garnet Li3Nd3W2O12 | r²SCAN | density: 6.91 g/cm^3 | energy above the lowest-energy combination of other phases: -19 meV atom⁻¹
Ta16W16Ni [No. 166], NSP calculation | r²SCAN | density: 17.68 g/cm^3 | cohesion energy: 7.76 eV atom⁻¹ | total density of states (TDOS) at E_F: 0.724 per eV per atom
K2AuGa [R3m] | r2SCAN+rVV10 | density: 3.72 g/cm^3 | energy above the lowest-energy combination of other phases: 48 meV atom⁻¹ | cohesion energy: 2.37 eV atom⁻¹ | total density of states (TDOS) at E_F: 0.60 per eV per atom
Ag13Zn2 [P-1] | r2SCAN+rVV10 | density: 10.06 g/cm^3 | energy above the lowest-energy combination of other phases: 53 meV atom⁻¹ | cohesion energy: 2.93 eV atom⁻¹ | total density of states (TDOS) at E_F: 0.28 per eV per atom
SnIrSe [P21] | r²SCAN | density: 10.59 g/cm^3 | energy above the lowest-energy combination of other phases: 25 meV atom⁻¹ | cohesion energy: 4.73 eV atom⁻¹
Sr4Au7Sn9 [No. 115] | r²SCAN | density: 9.02 g/cm^3 | energy above the lowest-energy combination of other phases: 18 meV atom⁻¹ | cohesion energy: 3.57 eV atom⁻¹ | total density of states (TDOS) at E_F: 0.34 per eV per atom
Ga3SiCN3 [No. 6] | r²SCAN | density: 5.48 g/cm^3 | energy above the lowest-energy combination of other phases: 52 meV atom⁻¹ | cohesion energy: 4.99 eV atom⁻¹
CuAsTe [No. 62] | GGA-PBEsol | density: 6.10 g/cm^3 | energy above the lowest-energy combination of other phases: 33 meV atom⁻¹ | total density of states (TDOS) at E_F: 0.20 per eV per atom